compound	symmetry	case	functional	remark	result
a-SiO2 after densification	-	one NO molecule, deepest energy well in a single cell, centered 2.58 Å from the closest atom of the undisturbed matrix, with a closest contact of 2.68 Å between N and O	r2SCAN+rVV10	not checked against measurements; the glass is a bond-switching model; the search can miss sites where the gas takes an electron or reacts	solution energy (relative to the free gas, negative if bound) -0.19 eV; zero-point energy correction to the solution energy 0.05 eV
the reaction Ti(N(CH3)2)3(Cp)* → Ti(cyclo[CCHCHCHCH])(N(CH3)2)3* + H* on N/Ti-terminated TiN(100)	-	-	harmonic transition-state theory on optB88-vdW//rev-vdW-DF2	the same calculation in rev-vdW-DF2 missed its lab check on barriers	log10 k_fwd (s⁻¹) at 200 °C 4.3; log10 k_fwd (s⁻¹) at 300 °C 5.5; log10 k_fwd (s⁻¹) at 400 °C 6.3; log10 of the site-normalized backward rate constant in s⁻¹ at unit coverages, 300 °C -1.7; log10 of the reactive uptake coefficient per gas-surface collision at T = 300 °C -4.3
zinc-blende GeSi	F-43m	Al on Si's site, in the growth that favours it most, with chemical potentials relative to the elements of 0 eV for Al and 0 eV for Si	r2SCAN with HSE06 band edges + a hydrogenic model with r2SCAN's band mass	not checked against measurements	energy of formation for net charge 0 with the electron chemical potential at the VBM 0.67 eV
amorphous 5:1:3 indium-gallium-zinc oxide	-	In atom (bonded to 5 O; 3.92 Å from the defect) at an O vacancy (charge 0; the missing O was bonded to 3 In and 1 Zn; nearest metals In at 1.7 Å, In at 1.8 Å, In at 2.7 Å, Zn at 2.7 Å and In at 3.6 Å)	HSE06 on r2SCAN geometries	such values missed their lab check, which had only other elements; a learned potential made the glass	QCC C_Q for In-115 -127 MHz